compound, space group, case, method, remark, result
AgScSe2, P-3m1, Zr on Sc's site, DD-RSH-CAM, further charges may be stable, (+1/0) thermodynamic transition level above the valence band edge 1.45 eV; (+1/0) thermodynamic transition level below the conduction band edge 0.27 eV
brannerite-type CdV2O6, C2/m, Si(V) center, r²SCAN with HSE06 band edges, -, (+2/+1) thermodynamic transition level above the valence band edge 0.75 eV